Simulation summary

formula & symmetry & method & result \\
\hline
InSbTe3 & R3m & vdW-DF-cx & formation energy -0.18 eV per atom \\
orthorhombic La4Ge7 & C2221, #20 & r²SCAN & net magnetic moment 0.00 μB per atom \\